Computed values

Within RPBE//rev-vdW-DF2, the dissociation of adsorbed HCOO into adsorbed CO2 and H on Rh(100) is found to have an activation energy (E_a) relative to the adsorbed reactant state of 0.87 eV.
Within RPBE//rev-vdW-DF2, the dissociation step *Hf(NH3)F2 → *HfF2 + *NH3 on the (100) facet of HfN terminated by both Hf and N is found to have an activation energy (E_a) relative to the adsorbed reactant state of 0.95 eV.
the elementary step Mo(CO)3* + * → Mo(CO)2* + CO* on Si-terminated Mo5Si3(110) was studied in r²SCAN+rVV10//rev-vdW-DF2 (remark: the same calculation in rev-vdW-DF2 missed its lab check; the saddle has no imaginary mode on a rigid slab; the barrier may be too low, as DFT didn't follow the whole path), where its activation energy (E_a) relative to the adsorbed reactant state equals 1.75 eV.
Within optB88-vdW//rev-vdW-DF2, the surface reaction CH3CHCHC(CH3)O_ads → CH3CCHC(CH3)O_ads + H_ads on RuAl(110), Al/Ru termination (remark: the same calculation in rev-vdW-DF2 missed its lab check) is found to have an activation energy (E_a) relative to the adsorbed reactant state of 0.65 eV and a transition-state energy relative to the gas-phase reactant of -1.74 eV.
SiCl3F* scission to SiCl3* + F* on Si-terminated ZrSi2 (021) (axis convention c < a < b) was studied in rev-vdW-DF2 (remark: this method missed its lab check; a lower path, on which other bonds change too, may exist; DFT didn't follow the whole path), where its activation energy (E_a) relative to the adsorbed reactant state equals 0.65 eV and its transition-state energy relative to the gas-phase reactant equals 0.30 eV.
the transfer of one hydrogen atom from SiHCl3* to the surface, leaving SiCl3*, on NiSi(111) (Ni/Si-terminated, 8.6 preadsorbed CO/nm²) (in-plane cell area 1.16 nm²) was studied in rev-vdW-DF2 (remark: this method missed its lab check on clean surfaces' barriers; the surface itself rearranges), where its activation energy (E_a) relative to the adsorbed reactant state equals 1.92 eV, its transition-state energy relative to the gas-phase reactant equals 1.54 eV and its ΔE_a,app (covered − clean), with gas-phase reference states equals 1.65 eV.
the dissociation of adsorbed CH3CCH into adsorbed CH2CCH and H on Ir(100) was studied in r²SCAN+rVV10//rev-vdW-DF2 (remark: the same calculation in rev-vdW-DF2 missed its lab check), where its activation energy (E_a) relative to the adsorbed reactant state equals 0.57 eV and its transition-state energy relative to the gas-phase reactant equals -3.46 eV.
the CH3CH(CH3)NH* → CH3CH(CH3)N* + H* step on a η2-CuAl(001) slab with Al/Cu termination, Miller indices referred to axes b < c < a was studied in RPBE//rev-vdW-DF2, where its activation energy (E_a) relative to the adsorbed reactant state equals 1.57 eV.
Ni(CH2CHCH2)* → Ni* + CH2CHCH2* (NiSi2(111), Si-terminated, precovered with 7.8 Si nm⁻²) (in-plane cell area 1.15 nm²) was studied in RPBE//rev-vdW-DF2 (remark: the surface itself rearranges; the saddle has no imaginary mode on a rigid slab; DFT didn't follow the whole path), where its activation energy (E_a) relative to the adsorbed reactant state equals 1.05 eV and its activation barrier for the back reaction starting from separately adsorbed products equals 1.37 eV.
CH2CHNCH* → CHCHNCH* + H* on the Al-terminated NiAl(100) surface was studied in RPBE//rev-vdW-DF2, where its activation energy (E_a) relative to the adsorbed reactant state equals 0.84 eV.
Within optB88-vdW//rev-vdW-DF2, the reaction Mo(acac)3* → Mo(CH3C(O)CC(CH3)O)(acac)2* + H* on Mo(110) precovered with 11.4 Si per nm² (1.75 nm² cell, acac: acetylacetonate) (remark: the same calculation in rev-vdW-DF2 missed its lab check on clean surfaces' barriers) is found to have an activation energy (E_a) relative to the adsorbed reactant state of 0.81 eV and a transition-state energy relative to the gas-phase reactant of -0.97 eV.
the reaction cyclo[CH(CH3)CH2CH2CH2CH2]* → cyclo[C(CH3)CH2CH2CH2CH2]* + H* on Si-terminated HfSi(210) (axes b < c < a) was studied in r²SCAN+rVV10//rev-vdW-DF2 (remark: the same calculation in rev-vdW-DF2 missed its lab check), where its activation energy (E_a) relative to the adsorbed reactant state equals 1.06 eV and its transition-state energy relative to the gas-phase reactant equals 0.38 eV.
the reaction Cu(dmap)* → Cu(CH3N(CH3)CH2C(CH3)O)* + H* on Al/Cu-terminated θ-CuAl2(101) (dmap: 1-dimethylamino-2-propoxide) was studied in RPBE//rev-vdW-DF2 (remark: the barrier may be too low, as DFT didn't follow the whole path), where its activation energy (E_a) relative to the adsorbed reactant state equals 1.73 eV.
MoO2Br2(ads) → MoOBr2(ads) + O(ads) on Si-terminated Mo3Si(110), N(CH3)2-precovered at 3.7 nm⁻² (in-plane cell area 1.35 nm²) was studied in rev-vdW-DF2 (remark: this method missed its lab check on clean surfaces' barriers; the layer rearranges into a higher form than its reference, and a lower one may exist; the search may have missed a lower arrangement of the layer), where its activation energy (E_a) relative to the adsorbed reactant state equals 0.58 eV, its transition-state energy relative to the gas-phase reactant equals -2.05 eV and its ΔE_a,app (covered − clean), with gas-phase reference states equals 0.56 eV.
Within r²SCAN+rVV10//rev-vdW-DF2, the reaction SiH2Cl2* → SiH2Cl* + Cl* on Ni-terminated δ-Ni2Si(100) (axes b < a < c) precovered with 13.4 Si per nm² (1.05 nm² cell) (remark: the same calculation in rev-vdW-DF2 missed its lab check on clean surfaces' barriers; the surface itself rearranges) is found to have an activation energy (E_a) relative to the adsorbed reactant state of 0.34 eV, an activation barrier for the back reaction starting from separately adsorbed products of 2.20 eV and a transition-state energy relative to the gas-phase reactant of -0.10 eV.
the dissociation of adsorbed CHCCHCHCHO into adsorbed CHCCHCHCO and H on Pt(111) was studied in RPBE//rev-vdW-DF2, where its activation energy (E_a) relative to the adsorbed reactant state equals 0.34 eV and its transition-state energy relative to the gas-phase reactant equals -1.09 eV.
CH3OH* → CH3* + OH* on CO-precovered Ru(10-15) (8.9 CO/nm²) (in-plane cell area 1.35 nm²) was studied in rev-vdW-DF2 (remark: this method missed its lab check on clean surfaces' barriers; the layer rearranges into a higher form than its reference, and a lower one may exist; the search may have missed a lower arrangement of the layer), where its activation energy (E_a) relative to the adsorbed reactant state equals 1.60 eV, its activation barrier for the back reaction starting from separately adsorbed products equals 2.11 eV, its transition-state energy relative to the gas-phase reactant equals 0.65 eV and its ΔE_a,app (covered − clean), with gas-phase reference states equals 0.49 eV.
Within rev-vdW-DF2, the reaction CO* → C* + O* on Si/Ti-terminated C54-TiSi2(131) (axes a < b < c) (remark: this method missed its lab check) is found to have an activation energy (E_a) relative to the adsorbed reactant state of 0.98 eV and a transition-state energy relative to the gas-phase reactant of -0.88 eV.
Within optB88-vdW//rev-vdW-DF2, TaBr5(ads) → TaBr4(ads) + Br(ads) on Si-terminated TaSi2(10-12), CH3-precovered at 6.5 nm⁻² (in-plane cell area 1.53 nm²) (remark: the same calculation in rev-vdW-DF2 missed its lab check on clean surfaces' barriers; the surface itself rearranges; the saddle has no imaginary mode on a rigid slab; the layer rearranges into a higher form than its reference, and a lower one may exist; getting through the layer probably has a higher barrier) is found to have an activation energy (E_a) relative to the adsorbed reactant state of 0.57 eV.
Within RPBE//rev-vdW-DF2, CCHCHCHC* → CCHCCHC* + H* on Si-terminated TiSi(210) (b < c < a) is found to have an activation energy (E_a) relative to the adsorbed reactant state of 1.25 eV.
the reaction Mo(N(CH3)2)2* → Mo(N(CH3)2)* + N(CH3)2* on Mo/Si-terminated tetragonal MoSi2(110) was studied in r²SCAN+rVV10//rev-vdW-DF2 (remark: the same calculation in rev-vdW-DF2 missed its lab check), where its activation energy (E_a) relative to the adsorbed reactant state equals 1.67 eV.
the reaction RhF6* → RhF5* + F* on Si-terminated MnP-type RhSi(011) (axes b < a < c) precovered with 7.6 CH3 per nm² (in-plane cell area 1.58 nm²) was studied in rev-vdW-DF2 (remark: this method missed its lab check on clean surfaces' barriers; the layer rearranges into a higher form than its reference, and a lower one may exist; the search may have missed a lower arrangement of the layer), where its activation energy (E_a) relative to the adsorbed reactant state equals 0.29 eV and its ΔE_a,app (covered − clean), with gas-phase reference states equals 1.57 eV.
Within optB88-vdW//rev-vdW-DF2, the transfer of one hydrogen atom from AlH(CH3)2* to the surface, leaving Al(CH3)2*, on Al3Sc(111) (Al/Sc-terminated, 4.3 preadsorbed N(CH3)2/nm²) (in-plane cell area 1.16 nm²) (remark: the same calculation in rev-vdW-DF2 missed its lab check on clean surfaces' barriers) is found to have an activation energy (E_a) relative to the adsorbed reactant state of 0.31 eV and an activation barrier for the back reaction starting from separately adsorbed products of 0.34 eV.
Within r²SCAN+rVV10//rev-vdW-DF2, the transfer of one chlorine atom from AlCl3* to the surface, leaving AlCl2*, on IrAl(110) (Al/Ir-terminated, 2.9 preadsorbed CH2CHCH2/nm²) (in-plane cell area 1.02 nm²) (remark: the same calculation in rev-vdW-DF2 missed its lab check on clean surfaces' barriers; the saddle has no imaginary mode on a rigid slab) is found to have an activation energy (E_a) relative to the adsorbed reactant state of 0.57 eV and a transition-state energy relative to the gas-phase reactant of -2.25 eV.